Calculated properties

## clean Cu(110), full inhibitor layer of butanethiol (bound by BuSH → C4H9S* + ½ H2), A = 1.08 nm², θ = 5.6 molecules nm⁻²
RPBE//r2SCAN+rVV10 results
remark: r2SCAN+rVV10 missed its lab check on layers' densities and losses
average reaction energy per molecule: -0.25 eV
reaction energy of putting back the most weakly held molecule: 0.03 eV